Calculated properties

Formula, Space group, System, Theory, Remark, Result
α-NSe, -, 0.5 GPa, rVV10, -, computed band gap 1.41 eV
orthorhombic CsAuMgTe₂, "Cmme, no. 67", -, r²SCAN, without LO-TO splitting, top optical phonon 285 cm-1
tetragonal MoCo₄, "I4/m, no. 87", -, MACE-MPA-0 (machine-learned potential), -, bulk modulus 225 GPa
hexagonal Al₅C₃N, "P6₃mc, no. 186", "(101̄0) biaxial strain, ε∥ = +3%, ε⊥ = 0", r²SCAN, -, static permittivity 15.6